Compound  Symmetry  Case  Theory  Remark  Defect formation enthalpy ΔH<sub>f</sub> [eV]
HfTiO4  I-4m2  neutral O vacancy (next to 1 Hf and 2 Ti), 30-atom cell, from the pure elements  MACE-MPA-0 (machine-learned potential)  -  5.1
Si<sub>3</sub>H  -  neutral H vacancy (V<sub>H</sub>) in a sheet, H-rich limit, 32-atom supercell  vdW-DF2  doubtful: it includes the strain energy of another functional's geometry  1.2
TaW<sub>5</sub>Mo<sub>2</sub> intermetallic  Pm  neutral W vacancy (V<sub>W</sub>) (next to 1 Mo, 1 Ta and 6 W), 32-atom cell, chemical potentials of the pure elements  r²SCAN  -  4.1
manganese platinum nickel antimonide (Mn<sub>3</sub>PtNi<sub>2</sub>Sb<sub>3</sub>)  P3m1  neutral Mn vacancy (V<sub>Mn</sub>) (next to 4 Ni), 36-atom cell, chemical potentials of the pure elements  PBEsol  -  0.6
Si<sub>4</sub>Sn<sub>3</sub>Ge  P-43m  neutral interstitial Sn (Sn<sub>i</sub>), 32-atom cell, chemical potentials of the pure elements  PET-OMat-S (machine-learned potential)  -  2.5
TaMoS4  P-6m2  neutral S-on-Mo antisite, 24-atom cell, from the pure elements  PBE+D3(BJ)  -  5.4
Hg<sub>4</sub>S<sub>2</sub>TeSe  P-4m2  neutral interstitial Hg (Hg<sub>i</sub>), 32-atom cell, chemical potentials of the pure elements  revPBE+D3  doubtful: it includes the strain energy of another functional's geometry  0.8
GaAl3N4  P-42m  neutral N interstitial, under -3% of biaxial strain in the (001) plane, 32-atom cell, from the pure elements  PBEsol  -  5.2
hafnium zirconium oxide (HfZr<sub>3</sub>O<sub>8</sub>)  I-42m  neutral Zr vacancy (V<sub>Zr</sub>) (site 2 of 2), 24-atom cell, chemical potentials of the pure elements  LAK  doubtful: it includes the strain energy of another functional's geometry  18.5
GaIn<sub>3</sub>Se<sub>2</sub>S<sub>2</sub>  P3m1  neutral Se vacancy (V<sub>Se</sub>) (site 2 of 2), 32-atom cell, chemical potentials of the pure elements  PET-OMat-S+D3(BJ) (machine-learned potential)  -  2.0
LuNaSSe  I41md  neutral S vacancy, 32-atom cell, from the pure elements  MACE-MPA-0 (machine-learned potential)  -  4.3
scandium indium gallium oxide (ScIn<sub>2</sub>GaO<sub>6</sub>)  R3  neutral In on the Ga site (In<sub>Ga</sub>), 40-atom cell, chemical potentials of the pure elements  PBE  doubtful: it includes the strain energy of another functional's geometry  1.1